First-principles data

Al3AsO6 (P-3) | r2SCAN+rVV10 | bulk modulus B0 81 GPa